DFT results

crystal	system	theory	remark	reaction energy of the ligand's uptake [eV]
(0001) surface of fluorinated α-Al<sub>2</sub>O<sub>3</sub>, 15.3 F atoms/nm²	reaction Al* + F* + H2O(g) → Al(OH)* + HF(g) at a top Al atom (originally bonded to 3 O and 3 F), in-plane supercell area: 1.37 nm2	rev-vdW-DF2//r2SCAN+rVV10	not checked against measurements	0.27
α-AlF<sub>3</sub>(01-12) + 1 AlF<sub>3</sub>	reaction Al* + F* + HBr(g) → AlBr* + HF(g) at the added Al atom (originally bonded to 5 F), in-plane supercell area: 1.92 nm2	r2SCAN+rVV10	not checked against measurements	0.36